Simulation summary

r2SCAN shifted to the HSE06 gap run on RbMgAlS3 (space group Cmcm, No. 63) finished: zero-frequency electronic refractive index = 1.99, ε_∞ = 3.95, real refractive index (589 nm) = 2.04, optical birefringence (λ → ∞) = 0.052, optical birefringence at 589 nm = 0.059, Abbe coefficient = 26